Computed values

formula  symmetry  system  method  remark  surface energy [J/m2]
LaRhGe(110) surface  I4_1md  7.6 Å thick film  DFT (PBEsol)  -  1.20
Fe2Pd8Al(100) surface  C2/m  13.2 Å thick film  PET-OMat-S (machine-learned potential)  -  1.66
CaMgTaN3(100) surface  P2_1/m  11.5 Å thick film  DFT (r2SCAN)  -  2.18
YHfPt4Ga2(11-20) surface  P-6m2  10.7 Å thick film  HISS  doubtful: it includes the strain energy of another functional's geometry  1.74
Pd2NiTe6(10-10) surface  P-31m  11.9 Å thick film  DFT (PBEsol)  -  0.70
ZrIn3(100) surface  I4/mmm  8.4 Å thick film  CHGNet 0.3.0 (machine-learned potential)  -  0.46
cotunnite HfO2  Pnma  (010) surface, 4.9 Å film  HISS+SOC  doubtful: it includes the strain energy of another functional's geometry  1.05
Zr2Pt2GaBi  I-42d  (110) surface, 6.7 Å film  MS0  doubtful: it includes the strain energy of another functional's geometry  1.73